First-principles data

rhombohedral As2 Ga5 N2 P1 (R3m) by r2SCAN -> volume 17.4 Å³/atom